Calculated properties

compound	case	theory	remark	¹¹⁵In quadrupole coupling C_Q (eQV_zz/h) [MHz]	ηQ
In-Zn-O in the amorphous phase (In:Zn at. ratio 2:1)	In atom (with a share of the trapped electrons; neighbours O at 2.12, 2.19, 2.19, 2.32 and 2.34 Å; nearest metal In at 2.87 Å; 2.07 Å from the defect) at an O vacancy holding one H (charge -1; as H on metal; the missing O was bonded to 3 In; nearest metals In at 1.8 Å, In at 2.1 Å, In at 2.7 Å, In at 3.5 Å and In at 3.6 Å)	HSE06 on r2SCAN geometries	such values missed their lab check, which had only other elements; a learned potential made the glass; it may ionize in a larger cell; metals trap two of the electrons, and in HSE06 such forms are almost never as stable as charge +1	176	0.71
In-Ga-O in the amorphous phase (In:Ga at. ratio 2:1)	In atom (bonded to 5 O; to 6 O without the defect; 2.40 Å from the defect) at an O vacancy holding one H (charge +1; as H on metal; the missing O was bonded to 2 In and 1 Ga; nearest metals Ga at 1.9 Å, In at 2.1 Å, In at 2.4 Å, Ga at 3.0 Å and In at 3.1 Å)	DFT (r2SCAN)	such values missed their lab check, which had only other elements; a learned potential made the glass	-209	0.73